Calculated properties

Compound & System & Method & Remark & Activation enthalpy at 298 K (from separated reactants, singlet path) [kJ/mol] \\
\hline
the gas-phase reaction CoCp(CO) + Si(OOH)(OSiH3)3 → CoH(OOSi(OSiH3)3)Cp(CO) & second reactant: a molecular model of a hydroperoxide; surface modeled: silica & PW6B95-D3(BJ)//ωB97X-D3(BJ) & not checked against measurements & 66.1 \\
the gas-phase protolysis SiCl(CH3)(NH2)2 + NH3 → SiCl(NH2)3 + CH4 & - & ωB97M-V//ωB97X-D3(BJ) & this method missed its lab check on activation energies & 154.5 \\